the strontium vanadium oxide Sr₂V₃O₉ [Cc] was studied in r²SCAN+U, where its compression modulus equals 90 GPa. Within spin-polarised G0W0 from HSE06 (with r²SCAN+U's spin-orbit coupling added), the nickel manganese fluoride NiMnF₆ [R3̄] is found to have an exchange splitting of the conduction band minimum from G0W0 on top of HSE06 including spin-orbit coupling of 0.62 eV, a QP band gap Eg (G0W0/HSE06, with SOC) of 5.26 eV and an onset of unoccupied d states measured from EC (G0W0+SOC, HSE06 starting point) of 0.00 eV. Within DFT-r2SCAN, the (331) surface of Ta3Al2Si4 [Fddd] is found to have a work function of 4.4 eV. Within the RPA on formation and cohesion (on r²SCAN's orbitals), the Fe-Mn-Al compound Fe₂MnAl [I4/mmm] is found to have a RPA cohesive energy of 3.63 eV per atom.